Compound	Space group	System	Method	Remark	Result
BaSr₂Pt₃H₁₂	C2/c, No. 15	-	r2SCAN+rVV10	-	formation energy -0.63 eV/atom
LiDy₂Rh	Fm3̄m, No. 225	-	DFT-PBEsol	-	shear modulus 31 GPa; Young's modulus 83 GPa
Li2Au2SnSb	P-4m2	wavelength: 633, thickness: 10	PBEsol, for the best-conducting or the mean polarisation	above a zero of ε1 at 2.72 eV that is too damped to count	energy of the lowest plasmon for the best-conducting or the mean polarisation 11.61 eV
MgAlSiP₃	C222, No. 21	-	DFT (r2SCAN)	-	magnetic moment 0.00 μB/atom
NaCd₁₁In₂	Ibam, No. 72	-	DFT (r2SCAN)	-	formation energy -0.02 eV/atom
CdZnO2	P-4m2	temperature: 300	Boltzmann equation in r2SCAN	-	mean lattice thermal conductivity in r2SCAN at 300 K 16.3 W/(m K); lattice thermal conductivity in its worst direction at 300 K by the Boltzmann equation in r2SCAN 11.67 W/(m K); ratio of the best direction's lattice thermal conductivity to the worst's at 300 K by the Boltzmann equation in r2SCAN 1.60; mean width of the phonons, as a share of their frequency, at 300 K by the Boltzmann equation in r2SCAN 1.12 %; share of the lattice thermal conductivity that is tunnelling between modes at 300 K by the Boltzmann equation in r2SCAN 0.63 %
AuO (101)	P4₂/mmc, No. 131	-	DFT (r2SCAN)	-	work function 5.84 eV
LiMn₂Te₃	Imm2, No. 44	-	DFT (r2SCAN)	-	calculated band gap 0.00 eV